First-principles data

[PBEsol] Cu2O3 [#43]: bulk modulus K = 109 GPa
[MACE-MPA-0+D3(BJ) (machine-learned potential)] In4PAsSb2 [R3m]: volume = 30.8 Å³ per atom
[PET-MAD-S 1.6 (machine-learned potential)] Cd3Hg2S4Te [Imm2], -3% biaxial strain in the (100) plane: minimum optical phonon frequency ω_min at the Γ point (imaginary modes negative) = 15.16 cm⁻¹
[PBEsol] HgPbSe [#156]: minimum optical phonon frequency ω_min at the Γ point (imaginary modes negative) = 60.28 cm⁻¹
[r²SCAN] VNi6In [#123]: lattice parameter along the a axis = 3.610 Å, unit-cell parameter c = 7.177 Å, density = 9.197 g/cm³, mean nearest-neighbour distance = 2.475 Å
[r²SCAN] ordered ZnS0.25Se0.75 [#8]: volume = 21.9 Å³ per atom
[HSE06] ordered In0.5Ga0.5Se0.25S0.75 [#6]: volume = 30.1 Å³ per atom
[PBEsol] In2B5Sb7 [R3m] (remark: without LO-TO splitting): highest phonon wavenumber at q = 0 (without LO–TO splitting) = 614 cm⁻¹
[r2SCAN+SOC] CaZnGa2Al [#119]: formation energy from the elements = -0.44 eV/atom
[PET-OMat-S (machine-learned potential)] Mn3HgS2Te2 [P3m1] (remark: not the ground state): elastic constant C44 = 10.27 GPa, Hill-averaged Poisson ratio = 0.366, polycrystalline longitudinal sound velocity = 3.314 km/s, S-wave velocity of the polycrystalline material = 1.525 km/s, Debye temperature from elastic constants = 168.9 K
[PBEsol] BaSrAuAs [#216], in the BaSrAuSb lattice: calculated Eg (direct) = 0.817 eV
[r²SCAN] Ti2Ru [P4/mmm]: density = 7.123 g/cm³, mean nearest-neighbour distance = 2.674 Å, lattice parameter along the a axis = 3.068 Å, unit-cell parameter c = 9.749 Å, ⟨d⟩ from the Ti site to its 8 NNs = 2.745 Å